| Formula | System | Method | Si-F-Al angle [°] |
|---|---|---|---|
| sinoite (Si2N2O) | substitutional F on the O site paired with substitutional Al on the Si site, charge 0, C1 symmetry, atom: the defect's F, with 1 Si and 1 Al as neighbours | r²SCAN | 149 |